Simulation summary

Q: What does r2SCAN give for CaSeO₄ [I4₁/a]?
A: The static dielectric constant ε0 is 9.6.